Simulation summary

According to SevenNet-0 (machine-learned potential), a neutral fluorine interstitial in Na$_{2}$SnF$_{6}$ (P4$_{2}$/mnm) (relative to the pure elements, supercell of 36 atoms) has a formation energy E$_{f}$ of 0.48 eV.

At the DFT-LDA level, a neutral missing selenium atom in NpAsSe (P4/nmm) (relative to the pure elements, supercell of 24 atoms) (remark: doubtful: it includes the strain energy of another functional's geometry) shows a formation energy E$_{f}$ of 4.03 eV.

According to DFT-LDA, neutral arsenic on the phosphorus site (site 3 of 3) in In$_{6}$P$_{5}$As (C2) (relative to the pure elements, supercell of 36 atoms) has a formation energy E$_{f}$ of 0.04 eV.

According to DFT (PBEsol), a neutral missing ruthenium atom in Sc$_{3}$RuPd$_{2}$ (P4/mmm) (relative to the pure elements, supercell of 24 atoms) has a formation energy E$_{f}$ of 1.76 eV.

According to DFT (PBEsol), a neutral missing yttrium atom (site 1 of 2) in Y$_{3}$TaPt$_{12}$ (P4/mmm) (relative to the pure elements, supercell of 32 atoms) has a formation energy E$_{f}$ of 5.90 eV.

According to DFT-LDA, a neutral missing silicon atom (next to 2 Ge, 2 Mo and 2 V) in VMo$_{3}$Ge$_{5}$Si$_{3}$ (Pm) (relative to the pure elements, supercell of 24 atoms) (remark: doubtful: it includes the strain energy of another functional's geometry) has a formation energy E$_{f}$ of 3.66 eV.

At the MACE-MPA-0 (machine-learned potential) level, a neutral Ni-on-P antisite in BaTiNiP2 (I-4m2) (25-atom cell, from the pure elements) shows a formation energy E$_{f}$ of 2.63 eV.

According to vdW-DF-C09, a neutral Cd vacancy in Rb2MgCdF6 (P4/mmm) (40-atom cell, from the pure elements) (remark: doubtful: it includes the strain energy of another functional's geometry) has a formation energy E$_{f}$ of 7.70 eV.